Simulation summary

According to isotropic Eliashberg theory in r2SCAN, Nb4BAs3 in P6_3/mmc, No. 194 (spin-orbit: if heavy) has a Tc (iso. Eliashberg, r2SCAN, incl. any SOC correction) of 0.0 K.
At the isotropic Eliashberg theory in r2SCAN level, TiNb3V7Mo in P3m1 shows a Tc (iso. Eliashberg, r2SCAN, incl. any SOC correction) of 0.6 K.
At the Eliashberg theory (on r2SCAN's linear response, with PBEsol's spin-orbit correction) level, La3TiBi5 in P63/mcm (spin-orbit: if heavy) shows a Tc (iso. Eliashberg, r2SCAN, incl. any SOC correction) of 0.0 K, an anisotropic Eliashberg Tc with the r2SCAN functional (incl. SOC correction, if any) of 0.3 K, a r2SCAN electron-phonon coupling constant λ including any spin-orbit correction of 0.40, a logarithmic average phonon frequency ω_log in r2SCAN, including any spin-orbit correction of 10.5 meV, a γ (r2SCAN, with SOC correction if any) of 13.19 mJ/(mol K²) and a λ⟨ω²⟩ of 65 meV².
At the isotropic Eliashberg theory in r2SCAN level, YNb5C6 in C2/m (spin-orbit: if heavy) shows a Tc (iso. Eliashberg, r2SCAN, incl. any SOC correction) of 11.8 K.
At the Eliashberg theory (on r2SCAN's linear response, with PBEsol's spin-orbit correction) level, PtNi2Ta in Pmn2_1, No. 31 (spin-orbit: if heavy) shows a Tc (iso. Eliashberg, r2SCAN, incl. any SOC correction) of 0.0 K, an anisotropic Eliashberg Tc with the r2SCAN functional (incl. SOC correction, if any) of 0.0 K, a r2SCAN electron-phonon coupling constant λ including any spin-orbit correction of 0.22, a logarithmic average phonon frequency ω_log in r2SCAN, including any spin-orbit correction of 16.9 meV, a γ (r2SCAN, with SOC correction if any) of 4.96 mJ/(mol K²) and a λ⟨ω²⟩ of 84 meV².
At the isotropic Eliashberg theory in r2SCAN level, Mo2CH in R-3m (spin-orbit: if heavy) shows a Tc (iso. Eliashberg, r2SCAN, incl. any SOC correction) of 12.1 K.
According to Eliashberg theory (on r2SCAN's linear response, with PBEsol's spin-orbit correction), Sn3CuNi2Zr3 in P3m1, No. 156 (spin-orbit: if heavy) has a Tc (iso. Eliashberg, r2SCAN, incl. any SOC correction) of 0.0 K, an anisotropic Eliashberg Tc with the r2SCAN functional (incl. SOC correction, if any) of 0.0 K, a r2SCAN electron-phonon coupling constant λ including any spin-orbit correction of 0.20, a logarithmic average phonon frequency ω_log in r2SCAN, including any spin-orbit correction of 18.7 meV, a γ (r2SCAN, with SOC correction if any) of 8.02 mJ/(mol K²) and a λ⟨ω²⟩ of 84 meV².
At the isotropic Eliashberg theory in r2SCAN level, TiNb2Mo in F-43m (spin-orbit: if heavy) shows a Tc (iso. Eliashberg, r2SCAN, incl. any SOC correction) of 17.7 K.
According to isotropic Eliashberg theory in r2SCAN, cubic perovskite BaNbO3 in Pm-3m (spin-orbit: if heavy) has a Tc (iso. Eliashberg, r2SCAN, incl. any SOC correction) of 0.0 K.
At the isotropic Eliashberg theory in r2SCAN level, Be2ScB in Cmcm, No. 63 (spin-orbit: if heavy) shows a Tc (iso. Eliashberg, r2SCAN, incl. any SOC correction) of 3.0 K.
At the isotropic Eliashberg theory in r2SCAN level, Ti4C3 in Cmmm, No. 65 (spin-orbit: if heavy) shows a Tc (iso. Eliashberg, r2SCAN, incl. any SOC correction) of 0.0 K.
According to isotropic Eliashberg theory in r2SCAN, CuNi2CoSi4 in R-3m, No. 166 (spin-orbit: if heavy) has a Tc (iso. Eliashberg, r2SCAN, incl. any SOC correction) of 0.0 K.